Simulation summary

formula; symmetry; method; remark; formation enthalpy [eV atom⁻¹]
tetragonal Ga3N2P; I-4m2, #119; PET-OMAD-S (machine-learned potential); -; -0.36
tetragonal RbLiCl2; P4/nmm, #129; PET-OMat-S (machine-learned potential); -; -2.03
orthorhombic Pt2Ni2Cu3Ru; Fmmm, #69; PET-OMat-S (machine-learned potential); -; 0.02
monoclinic Ge6S2Se3Te; P2/m, #10; r²SCAN; -; -0.10
tetragonal Hg2GeSiBi4; I-4, #82; LDA; doubtful: it includes the strain energy of another functional's geometry; 0.25
orthorhombic W5Cu; Cmmm, #65; TPSS; doubtful: it includes the strain energy of another functional's geometry; 0.31
monoclinic In2Al2N3Sb; Cm, #8; PET-MAD-S 1.6 (machine-learned potential); -; -0.29
tetragonal FrCsAt2; P4/mmm, #123; r²SCAN; -; -1.79
tetragonal Fe2CoGe; P4/mmm, #123; optB88-vdW; doubtful: it includes the strain energy of another functional's geometry; -0.06
Ba3W2O9; R-3m; r2SCAN+D3(BJ); doubtful: it includes the strain energy of another functional's geometry; -2.96
tetragonal AuInTe2; I-42d, #122; LAK; -; -0.38
Cd2Si2PSb3; C2; PBEsol; -; 0.03
tetragonal Mo2CuAl; P4/mmm, #123; PET-OMat-S (machine-learned potential); -; -0.01
Ba3Y; P-6m2; vdW-DF3-opt1; -; 0.15
trigonal Na2CdTe2; P3m1, #156; PBEsol; -; -0.67
CdZnSe2; I-42d; PET-OMAD-S (machine-learned potential); -; -0.62
orthorhombic In3Ga2PAs4; Imm2, #44; optPBE-vdW; -; -0.25
rhombohedral NaTlS2; R-3m, #166; PBEsol; -; -0.56
tetragonal Sr2PtH4; I4/mmm, #139; SevenNet-l3i5 (machine-learned potential); -; -0.59
orthorhombic PbGe5SiC; Pmm2, #25; HSE06; -; 0.41
orthorhombic LaGeN2F; Cmcm, #63; HSE06; doubtful: it includes the strain energy of another functional's geometry; -1.14
trigonal HfTi2Zn3; P-3m1, #164; PET-OMat-S (machine-learned potential); -; -0.19
tetragonal Mg2Cd3ZnSe6; P-4m2, #115; PET-MAD-S 1.6 (machine-learned potential); -; -1.01
hexagonal V4GaSiN2; P-6m2, #187; HSE06; doubtful: it includes the strain energy of another functional's geometry; -0.82